aqueous Si-N bond scission in Si(NH2)2F-N(SiH3)2 (a cluster representing silicon nitride) by H3PO4 in the presence of H3O⁺, 3 extra explicit H2O, [preassociated etchant] = 1 M, associative mechanism by ωB97M-V/C-PCM//B3LYP-D4 (remark: this method missed its lab check) => ΔG(separated reactants → reactant complex) at 25 °C -5.9 kJ/mol, ΔG(INT1, adduct) at 25 °C relative to separated reactants -21.7 kJ/mol, Gibbs energy ΔG of transition state 2 (transfer of hydrogen) relative to the infinitely separated reactants at 25 °C -18.2 kJ/mol, ΔG of the second intermediate vs. separated reactants (adduct, 25 °C) -57.0 kJ/mol, G_rel of the 3rd intermediate (adduct, T = 25 °C, zero at isolated reactants) -86.7 kJ/mol, ΔG(separated reactants → adduct Int4) at 25 °C -85.1 kJ/mol
the aqueous oxidation of the Si-H bond of Si(OH)3-H by H2O2 with HF, 3 further explicit waters, etchant at 1 mol/L, its parts already together, multistep oxidation by PBE0-D3(BJ)/SMD//B3LYP-D4 (remark: this method missed its lab check) => ΔG(separated reactants → reactant complex) at 25 °C 12.8 kJ/mol, Gibbs free energy of the first transition state (Si-O bond formation and H transfer) relative to the separated reactants at 25 °C 63.6 kJ/mol, ΔG(separated reactants → intermediate adduct) at 25 °C 59.6 kJ/mol, Gibbs free energy change from the separate reactants to transition state 2 (O–H bond formation, Si–H and O–O bond rupture, H transfer) at 25 °C 96.2 kJ/mol, product-complex free energy at 25 °C, referenced to the free reactants -461.6 kJ/mol
aqueous cleavage of the Si-O bond of Si-OH at a corner of the cage Si4O6, whose other corners bear H (a cluster model of SiO2) by acid hydrolysis with H3O⁺, extra explicit waters: 3, etchant: 1 M, mechanism: associative by r²SCAN-D4/SMD//B3LYP-D4 (remark: this method missed its lab check; probably too high, as the hydronium must stay beside the bond) => ΔG(separated reactants → reactant complex) at 25 °C 27.9 kJ/mol, activation free energy from the separated reactants to the first transition state (Si–O bond formation) at 25 °C 66.2 kJ/mol, ΔG(INT1, adduct) at 25 °C relative to separated reactants 56.0 kJ/mol, Gibbs energy ΔG of transition state 2 (transfer of hydrogen) relative to the infinitely separated reactants at 25 °C 60.0 kJ/mol, ΔG of the second intermediate vs. separated reactants (adduct, 25 °C) 59.6 kJ/mol, free energy of the third activated complex (H transfer) relative to the sum of the individual reactant free energies at 25 °C 65.4 kJ/mol
neutral Zn–S bond hydrolysis in Zn(OH)(H2O)2–SH (ZnS cluster model) in water, extra explicit H2O: 3, medium: pure water, reaction: hydrolysis by ωB97M-V/SMD//B3LYP-D4 (remark: this method missed its lab check; includes the metal's uptake of water; the metal may hold too few waters) => ΔG(separated reactants → reactant complex) at 25 °C -7.1 kJ/mol, G(TS) − G(separated reactants) at 25 °C for forming Zn-O and breaking Zn-S 55.5 kJ/mol, product-complex free energy at 25 °C, referenced to the free reactants 47.6 kJ/mol
the aqueous cleavage of the In-P bond of In(OH)2(H2O)-PH2 (a cluster model of InP) by HF, 1 further explicit water, etchant at 1 mol/L, a path on which the metal first binds the new group by r²SCAN-D4/SMD//B3LYP-D4 (remark: this method missed its lab check; includes the metal's uptake of water; the metal may hold too few waters) => ΔG(separated reactants → reactant complex) at 25 °C -21.7 kJ/mol, G(TS1) − G(separated reactants) for H transfer at 25 °C 49.5 kJ/mol, relative Gibbs free energy of INT1 vs. separated reactants (bond intact, no new non-water group on the metal, 25 °C) 19.1 kJ/mol, ΔG‡(TS2) with respect to the separated reactants for In–F bond formation at 25 °C 48.7 kJ/mol, Gibbs free energy of the second intermediate (bond intact, new non-water ligand on the metal) relative to the separated reactants at 25 °C 1.5 kJ/mol, TS3 free energy vs. free reactants (In-P bond rupture, 25 °C) 9.1 kJ/mol
aqueous cleavage of the Si-Ge bond of Si(OH)2-Ge on an edge of a ten-atom cage cut from silicon and capped with H, as on a (100) face, with Si elsewhere (a cluster model of SiGe) by F⁻, extra explicit waters: 3, etchant: 1 M, mechanism: associative by PBE0-D3(BJ)/SMD//B3LYP-D4 (remark: this method missed its lab check) => ΔG(separated reactants → reactant complex) at 25 °C 6.6 kJ/mol, activation free energy from the separated reactants to the first transition state (Si–F bond formation) at 25 °C 41.9 kJ/mol, ΔG(INT1, adduct) at 25 °C relative to separated reactants 16.6 kJ/mol, G(TS2) − G(separated reactants) for the Si–Ge bond-breaking step at 25 °C 17.6 kJ/mol, ΔG of the second intermediate vs. separated reactants (bond broken, new group bound to the center, 25 °C) -3.7 kJ/mol, free energy of the third activated complex (H transfer) relative to the sum of the individual reactant free energies at 25 °C 13.2 kJ/mol
water-induced Zr–N bond breaking at an oxidized zirconium nitride surface under aqueous conditions (cluster model: ZrF3-NH2), extra explicit H2O: 3, medium: pure water, reaction: hydrolysis by LC-ωPBE-D3(BJ)/SMD//B3LYP-D4 (remark: this method missed its lab check; includes the metal's uptake of water; the metal may hold too few waters) => ΔG(separated reactants → reactant complex) at 25 °C -149.2 kJ/mol, free energy change from the separate reactants to the Zr-N bond-breaking transition state at 25 °C -96.3 kJ/mol, product-complex free energy at 25 °C, referenced to the free reactants -146.4 kJ/mol
aqueous cleavage of the Ge-Si bond of Ge(OH)2-Si on an edge of a ten-atom cage cut from silicon and capped with H, as on a (100) face, with Si elsewhere (a cluster model of SiGe) by F⁻, extra explicit waters: 3, etchant: 1 M, mechanism: associative by LC-ωPBE-D3(BJ)/SMD//B3LYP-D4 (remark: this method missed its lab check) => ΔG(separated reactants → reactant complex) at 25 °C 23.4 kJ/mol, activation free energy from the separated reactants to the first transition state (Ge–F bond formation) at 25 °C 54.3 kJ/mol, ΔG(INT1, adduct) at 25 °C relative to separated reactants 40.9 kJ/mol, ΔG of the second intermediate vs. separated reactants (bond broken, new group bound to the center, 25 °C) 120.0 kJ/mol, free energy of the third activated complex (H transfer) relative to the sum of the individual reactant free energies at 25 °C 136.7 kJ/mol, product-complex free energy at 25 °C, referenced to the free reactants 59.5 kJ/mol
the aqueous cleavage of the Cd-S bond of Cd(OH)(H2O)2-SH (a cluster model of CdS) by water, 3 further explicit waters, in pure water, hydrolysis by ωB97M-V/SMD//B3LYP-D4 (remark: this method missed its lab check; includes the metal's uptake of water; the metal may hold too few waters) => ΔG(separated reactants → reactant complex) at 25 °C -4.8 kJ/mol, free energy change from the separate reactants to the Cd-S bond-breaking transition state at 25 °C 58.6 kJ/mol, product-complex free energy at 25 °C, referenced to the free reactants 57.2 kJ/mol
HF attack on a Ga(OH)2(H2O)-AsH2 cluster representing GaAs with Ga–As bond rupture in aqueous medium, 1 additional explicit water molecule(s), 1 M etchant, pathway starting with coordination of the new group to the metal by ωB97M-V/SMD//B3LYP-D4 (remark: this method missed its lab check; includes the metal's uptake of water; the metal may hold too few waters) => ΔG(separated reactants → reactant complex) at 25 °C -1.9 kJ/mol, ΔG(separated reactants → TS1) for Ga-F formation with 2 H transfers at 25 °C 29.2 kJ/mol, free-energy difference at 25 °C (first intermediate, with the bond intact and a non-water entering group attached to the metal, minus separated reactants) -23.1 kJ/mol, ΔG‡ of TS2 (3 H transfers) measured from the separated reactants at 25 °C 52.6 kJ/mol, Gibbs free energy of the second intermediate (bond intact, new non-water ligand on the metal) relative to the separated reactants at 25 °C 8.3 kJ/mol, product-complex free energy at 25 °C, referenced to the free reactants -5.2 kJ/mol
Si-Si back-bond oxidation of edge Si(OH)2-Si on an H-saturated Si10 cluster mimicking a (100) silicon face, by H2O2 and NH3 in water, 3 more explicit waters, c(etchant) = 1 mol/L, etchant preassembled, oxidation in multiple steps by ωB97M-V/SMD//B3LYP-D4 (remark: this method missed its lab check) => ΔG(separated reactants → reactant complex) at 25 °C 15.1 kJ/mol, activation free energy from the separated reactants to the first transition state (Si–O bond formation) at 25 °C 45.5 kJ/mol, ΔG(separated reactants → intermediate adduct) at 25 °C 24.5 kJ/mol, Gibbs free energy of TS2 (Si–O formation, Si–Si and O–O cleavage, H transfer) relative to the separated reactants at 25 °C 44.0 kJ/mol, product-complex free energy at 25 °C, referenced to the free reactants -503.5 kJ/mol
Si-Si bond scission of SiH3-SiH3 by water in aqueous solution (silicon cluster model), 1 extra explicit H2O, pure water, direct path, no adduct by ωB97M-V/C-PCM//B3LYP-D4 (remark: this method missed its lab check) => ΔG(separated reactants → reactant complex) at 25 °C 23.6 kJ/mol, free energy of the activated complex relative to the isolated reactants, Si-O bond forming as the Si-Si bond breaks with H transfer, 25 °C 157.3 kJ/mol, product-complex free energy at 25 °C, referenced to the free reactants -61.1 kJ/mol